Simulation summary

According to hybrid DFT (HSE06), a niobium–nitrogen defect pair (Nb_{Hf}–N_{i}) in m-HfO2 (charge +1, spin 1/2, about C1 symmetry, nucleus: O with 3 Hf at 2.05 to 2.08 Å and 1 O at 2.36 Å, 3.17 Å from the atom with the most spin) (remark: this charge is never the stable one) has an isotropic part of the ¹⁷O hyperfine tensor of -10.0 MHz, a ¹⁷O anisotropic HFCC A_aniso (A∥ = A_iso + 2A_aniso) of -5.90 MHz, a ¹⁷O nuclear quadrupole coupling e²Qq/h of -1.24 MHz, a nuclear quadrupole coupling asymmetry η of 0.75, a net unpaired spin inside the atomic Voronoi polyhedron of 0.032 electrons and a Ns↑ − Ns↓ in the atom's PAW sphere of 0.001 electrons. At the ωB97M-V/SMD//B3LYP-D4 level, the wet-etch step in which aqueous F⁻ with NH4⁺ cleaves the Si-Si bond of SiHF2-SiH3 (cluster model of Si) (3 additional explicit water molecules, 1 M preassociated etchant, associative pathway) (remark: this method missed its lab check) shows an electronic energy ΔE of the product complex referenced to the free reactants of -192.3 kJ mol⁻¹. At the RPBE ΔSCF on r2SCAN+rVV10 geometries level, a C atom (bonded to 3 H and N; one of 8 alike) of intact adsorbed Ge(NMe2)4 on bare Cu(111) (coverage 1.14 per nm²) (remark: not checked against measurements; the hole is probably overscreened in this small cell) shows a core-level C 1s binding-energy shift (relative to C bonded to 3 H and N in gaseous Ge(NMe2)4, after adding the adsorbate-free surface's work function) of -0.50 eV. At the optB88-vdW//rev-vdW-DF2 level, bond cleavage in adsorbed CHOH yielding HCO* + H* on the Mo/Si termination of tetragonal MoSi2(110) (remark: the same calculation in rev-vdW-DF2 missed its lab check) shows an Ea from the adsorbed reactant of 0.45 eV. According to HISS + one-dimensional multiphonon theory with HSE06 coupling, a hafnium–vacancy defect pair (Hf_{Al}–V_{N}) in Al1 N1 (μ_tot(q = +1) = 1 μB, μ_tot(q = 0) = 2 μB) (remark: other routes probably dominate; such values missed their lab check badly, and real capture can be far faster) has a σn (direct multiphonon, 300 K, q = +1) of 1.1e-24 cm². At the RPBE-D3//r2SCAN+rVV10 level, SiH3(NiPr2) on clean Cu2O(111) (coverage 0.81 per nm², reacted: split into SiC6H16N (on Cu and O) and H (on Cu), 1 Si-H bond opened) (remark: not checked against measurements; other products may be lower) shows a reactive chemisorption energy, gas-phase reference (negative = exothermic) of -2.55 eV. According to harmonic transition-state theory on r2SCAN+rVV10//rev-vdW-DF2, the reaction CF3CHO* → CF3CO* + H* on Ir(111) precovered with 2.9 I per nm² (1.03 nm² cell) (remark: the same calculation in rev-vdW-DF2 missed its lab check on clean surfaces' barriers; any barrier to entering the layer is left out; only an estimate, as no saddle converged) has a log10 of the reactive sticking probability at 300 °C, assuming no blocking by the layer of 0.0. At the r2SCAN+rVV10 level, the band of the O-H stretch of hydrogen-bonded OH bonded to Si (one mode per cell) at the reacting site after the step O-H* + HfCp2Cl2 → O-Hf(C5H5)2Cl* + HCl on alpha-cristobalite SiO2 (101) surface carrying 4.9 × 10¹⁴ single silanols/cm² (1.6 nm² per periodic cell) (remark: not checked against measurements; the product may have lower forms) shows an IR intensity per cell with the field normal to the surface of 160 km/mol. At the PW6B95-D3(BJ)//ωB97X-D3(BJ) level, the gas-phase reaction Ir[MeC(NMe)2](CO)2 + NH2 → Ir(CH3NC(CH3)NCH2)(CO)2 + NH3 (Me-amd: N,N'-dimethylacetamidinate) (remark: the same calculation in ωB97M-V missed its lab check on transition metals' reaction enthalpies) shows an enthalpy of reaction at 298 K of -84.3 kJ mol⁻¹. At the DFT (r2SCAN) level, an H atom (of a hydroxyl; nearest O at 1.011 and 1.53 Å; its O has Ga at 1.88 Å (which has 4 O), Ga at 1.95 Å (5 O)) at interstitial H (charge +1; as a hydroxyl; nearest metals Ga at 2.3 Å, Ga at 2.5 Å, Ga at 2.5 Å, Ga at 2.9 Å and Zn at 3.0 Å) in amorphous mixed oxide of indium, gallium and zinc in the atomic proportions 2:3:1 (remark: such values missed their lab check, which had only other elements; a learned potential made the glass; includes a lasting rearrangement of the glass) shows a C_Q (e²qQ/h) of ²H of 0.167 MHz and an asymmetry parameter of the nuclear quadrupole interaction of 0.15. According to transition-state theory on RPBE with PBEsol's prefactor, a single Pt atom adsorbed at a close-packed step of Nb(110) (remark: the same calculation in r2SCAN+rVV10 missed its lab check on barriers; the slab's magnetism may be an artefact) has a per-path rate constant for adatom hopping on the terrace at 25 °C of 2600 s⁻¹, a per-path rate constant for adatom hopping on the terrace at 100 °C of 140000 s⁻¹, a per-path rate constant for adatom hopping on the terrace at 250 °C of 1.4e+07 s⁻¹ and a per-path rate constant for adatom hopping on the terrace at 400 °C of 1.7e+08 s⁻¹. At the DFT (r2SCAN) level, a nitrogen–zinc defect pair (N_{O}–Zn_{In}) in bixbyite In2O3 (charge +4, C1 symmetry, local vibrational mode: the 2nd highest of 4 found about its light atoms, mainly a stretch of O-N) (remark: the defect has a further local mode, which wasn't calculated) shows a fraction of the mode's kinetic energy localized on the defect's N atom of 0.63, a KE(O)/KE(mode) for O at 1.25 Å from defect N (higher ratio of 2 such atoms) of 0.30, a fractional contribution to the mode's kinetic energy from the smaller contributor of 2 oxygen atoms 1.25 Å from the defect's nitrogen of 0.06 and a tilt of the defect N atom's oscillation direction away from ⟨110⟩ of 17 degrees.